r2SCAN meta-GGA gives Hf$_4$Zn$_2$O in No. 12 a width of the hyperbolic range of photon energy of 0.00 eV, a chroma C* of 4, a lightness L* of 74.7, a redness a* of 4, a yellowness b* of 2 and a least plasma energy over polarisations of 2.87 eV.

r2SCAN meta-GGA predicts that Er$_6$MnTe$_2$ in No. 189 has a width of the hyperbolic range of photon energy of 0.00 eV, a chroma C* of 5, a lightness L* of 73, a redness a* of 1, a yellowness b* of 5 and a least plasma energy over polarisations of 1.47 eV.

r2SCAN meta-GGA predicts that Zr$_3$TaN$_2$ in No. 63 has a width of the hyperbolic range of photon energy of 0.00 eV, a chroma C* of 3, a lightness L* of 74, a redness a* of -3, a yellowness b* of -2 and a least plasma energy over polarisations of 3.31 eV.

r2SCAN meta-GGA predicts that Cu2 Er1 Ga2 in I4/mmm has a width of the hyperbolic range of photon energy of 0.00 eV, a chroma C* of 24, a lightness L* of 80, a redness a* of 6, a yellowness b* of 23 and a least plasma energy over polarisations of 5.99 eV.

r2SCAN meta-GGA gives HfNi$_2$Si$_3$ in No. 139 a width of the hyperbolic range of photon energy of 0.00 eV, a chroma C* of 4, a lightness L* of 77, a redness a* of 0.00, a yellowness b* of 4 and a least plasma energy over polarisations of 2.39 eV.

r2SCAN meta-GGA predicts that Sr$_3$YIr$_8$ in No. 115 has a width of the hyperbolic range of photon energy of 0.00 eV, a chroma C* of 4, a lightness L* of 86, a redness a* of -1, a yellowness b* of 4 and a least plasma energy over polarisations of 2.11 eV.

r2SCAN meta-GGA gives MgPd$_2$Si in No. 225 a width of the hyperbolic range of photon energy of 0.00 eV, a chroma C* of 40, a lightness L* of 68, a redness a* of 29, a yellowness b* of 27 and a least plasma energy over polarisations of 7.49 eV.

r2SCAN meta-GGA predicts that ThTc2Si2 in I4/mmm has a width of the hyperbolic range of photon energy of 0.00 eV, a chroma C* of 4, a lightness L* of 69.3, a redness a* of 3, a yellowness b* of -3 and a least plasma energy over polarisations of 4.06 eV.

r2SCAN meta-GGA predicts that Cs5Bi2 in Ibam has a width of the hyperbolic range of photon energy of 0.00 eV, a chroma C* of 8, a lightness L* of 62, a redness a* of -4, a yellowness b* of -7 and a least plasma energy over polarisations of 0.50 eV.

r2SCAN meta-GGA gives NbMo$_5$ in No. 65 a width of the hyperbolic range of photon energy of 0.00 eV, a chroma C* of 1, a lightness L* of 82, a redness a* of 0.00, a yellowness b* of -1 and a least plasma energy over polarisations of 7.45 eV.

r2SCAN meta-GGA predicts that CsCl-type NiIn has a width of the hyperbolic range of photon energy of 0.00 eV, a chroma C* of 16, a lightness L* of 73.7, a redness a* of -7, a yellowness b* of 15 and a least plasma energy over polarisations of 6.97 eV.

r2SCAN meta-GGA predicts that Pd$_2$InTe in No. 187 has a width of the hyperbolic range of photon energy of 0.00 eV, a chroma C* of 7.5, a lightness L* of 80, a redness a* of -5, a yellowness b* of 6 and a least plasma energy over polarisations of 4.10 eV.

r²SCAN+rVV10 predicts that inverse perovskite Ba$_3$PbO in No. 221 has a width of the hyperbolic range of photon energy of 0.00 eV, a chroma C* of 8, a lightness L* of 70.3, a redness a* of -3, a yellowness b* of 8 and a share of sunlight that a flat surface absorbs of 60 %.

r2SCAN meta-GGA predicts that HfMoAl in Cmcm has a width of the hyperbolic range of photon energy of 0.00 eV, a chroma C* of 4, a lightness L* of 80.5, a redness a* of 1, a yellowness b* of 4 and a least plasma energy over polarisations of 3.23 eV.

r²SCAN+rVV10 predicts that Ta$_7$Mo in No. 123 has a width of the hyperbolic range of photon energy of 0.00 eV, a chroma C* of 3, a lightness L* of 73, a redness a* of 3, a yellowness b* of -1 and a least plasma energy over polarisations of 6.64 eV.

r2SCAN meta-GGA gives TbZnSn in No. 194 a width of the hyperbolic range of photon energy of 0.04 eV, a chroma C* of 4, a lightness L* of 78, a redness a* of 4, a yellowness b* of 1 and a least plasma energy over polarisations of 1.66 eV.

r2SCAN meta-GGA gives LaMg$_2$Bi$_2$ in No. 164 a width of the hyperbolic range of photon energy of 0.43 eV, a chroma C* of 3, a lightness L* of 71, a redness a* of -1, a yellowness b* of 3 and a least plasma energy over polarisations of 1.08 eV.

r²SCAN+rVV10 gives Na$_{12}$LiIn$_6$ in No. 148 a width of the hyperbolic range of photon energy of 0.00 eV, a chroma C* of 0.0, a lightness L* of 83, a redness a* of 0.00, a yellowness b* of 0.0 and a least plasma energy over polarisations of 2.14 eV.

r2SCAN meta-GGA gives Cu$_5$Ge$_2$ in No. 63 a width of the hyperbolic range of photon energy of 0.00 eV, a chroma C* of 12, a lightness L* of 85.9, a redness a* of 7, a yellowness b* of 10 and a least plasma energy over polarisations of 5.98 eV.

r2SCAN meta-GGA gives Fe4Ni in R-3m a width of the hyperbolic range of photon energy of 0.00 eV, a chroma C* of 4, a lightness L* of 79, a redness a* of 3, a yellowness b* of 3 and a least plasma energy over polarisations of 6.75 eV.

r2SCAN meta-GGA predicts that MnGaAl in Amm2 has a width of the hyperbolic range of photon energy of 0.00 eV, a chroma C* of 3, a lightness L* of 71, a redness a* of -1, a yellowness b* of -3 and a least plasma energy over polarisations of 2.01 eV.

r2SCAN meta-GGA gives Bi$_2$In$_2$Te$_5$ in No. 164 a width of the hyperbolic range of photon energy of 0.00 eV, a chroma C* of 4, a lightness L* of 83, a redness a* of 0.00, a yellowness b* of -4 and a least plasma energy over polarisations of 2.73 eV.

r²SCAN+rVV10 predicts that Ag$_7$Sn in No. 187 has a width of the hyperbolic range of photon energy of 0.00 eV, a chroma C* of 2, a lightness L* of 90, a redness a* of 1, a yellowness b* of 2 and a least plasma energy over polarisations of 5.57 eV.

r²SCAN+rVV10 predicts that CsCl-type ScAl has a width of the hyperbolic range of photon energy of 0.00 eV, a chroma C* of 5, a lightness L* of 82, a redness a* of -1, a yellowness b* of 4 and a least plasma energy over polarisations of 3.67 eV.

r2SCAN meta-GGA predicts that La$_3$GeN in No. 221 has a width of the hyperbolic range of photon energy of 0.00 eV, a chroma C* of 9, a lightness L* of 74, a redness a* of -8, a yellowness b* of 4 and a least plasma energy over polarisations of 4.40 eV.

r2SCAN meta-GGA predicts that Co$_6$Si$_2$B in No. 189 has a width of the hyperbolic range of photon energy of 0.00 eV, a chroma C* of 4, a lightness L* of 76, a redness a* of 1, a yellowness b* of 4 and a least plasma energy over polarisations of 0.75 eV.

r2SCAN meta-GGA gives Mg2ZrIn4 in I4/mmm a width of the hyperbolic range of photon energy of 0.00 eV, a chroma C* of 1, a lightness L* of 88, a redness a* of 0.00, a yellowness b* of -1 and a least plasma energy over polarisations of 4.08 eV.

r2SCAN meta-GGA gives pyrochlore Ca$_2$Ir$_2$O$_7$ a width of the hyperbolic range of photon energy of 0.00 eV, a least plasma energy over polarisations of 2.27 eV, a ratio of the second-greatest to the greatest of the three principal plasma energies of 1, a contrast of the reflectance between polarisations at 633 nm of 0 points and a mean ε2 of the transitions between bands from 800 to 2500 nm of 19.9.

r2SCAN meta-GGA gives La$_3$ZnSi$_3$ in No. 63 a width of the hyperbolic range of photon energy of 0.00 eV, a chroma C* of 1, a lightness L* of 76.8, a redness a* of 0.00, a yellowness b* of 1 and a least plasma energy over polarisations of 1.58 eV.

r2SCAN meta-GGA predicts that Sc3ZrO in P4/mmm has a width of the hyperbolic range of photon energy of 0.00 eV, a chroma C* of 5, a lightness L* of 74, a redness a* of 5, a yellowness b* of 1 and a least plasma energy over polarisations of 2.25 eV.

r²SCAN+rVV10 predicts that Sm$_3$Hg$_8$ in No. 166 has a width of the hyperbolic range of photon energy of 0.00 eV, a chroma C* of 2, a lightness L* of 82, a redness a* of 0.00, a yellowness b* of 2 and a least plasma energy over polarisations of 2.78 eV.

r2SCAN meta-GGA gives LaSc2S4 in Pnma a width of the hyperbolic range of photon energy of 0.00 eV, a chroma C* of 10, a lightness L* of 49, a redness a* of 1, a yellowness b* of -10 and a least plasma energy over polarisations of 1.01 eV.